{"formula": "AlCsF6Mg", "sg": "No. 74", "xc": "r2SCAN", "calculated smallest direct gap [eV]": 8.22}
{"formula": "TaW3", "sg": "Fm-3m", "xc": "r2SCAN", "atomic volume [Å3/atom]": 16}
{"formula": "Mg2PbN", "sg": "P63/mmc", "xc": "r2SCAN", "density [g/cm³]": 6.37, "atomization energy per atom [eV per atom]": 3.31, "electronic density of states at the Fermi level N(EF) [per eV per atom]": 0.309}
{"formula": "rhombohedral CaO4U", "experiment": "formation enthalpy -478.4 kcal/mol (298 K)", "xc": "r2SCAN+U", "formation energy per atom [eV per atom]": -3.4}
{"formula": "AuSbTe", "sg": "C2/m", "xc": "r2SCAN+rVV10", "calculated electronic band gap [eV]": 0.0}
{"formula": "HgNiMn2O6", "sg": "R3", "xc": "r2SCAN+DMFT at 600 K with no U on the anions", "photon energy at α = 5 × 10⁴ cm⁻¹ for an insulator in DMFT [eV]": 1.8, "DMFT solar absorptance of a 200 nm film [%]": 44, "DMFT absorption coefficient at 633 nm [per μm]": 8.5, "reflectance at a wavelength of 633 nm from dynamical mean-field theory [%]": 26, "energy gap of the paramagnetic state in the DFT+DMFT calculation of optical properties [eV]": 1.7}
{"formula": "Cd3Li", "sg": "No. 221", "xc": "LDA", "calculated electronic band gap [eV]": 0.0}
{"formula": "Cu3La2NiSi4", "sg": "No. 115", "xc": "r2SCAN", "density [g/cm³]": 6.31, "energy relative to the most stable decomposition products [meV atom⁻¹]": 6, "atomization energy per atom [eV per atom]": 4.94, "electronic density of states at the Fermi level N(EF) [per eV per atom]": 0.37}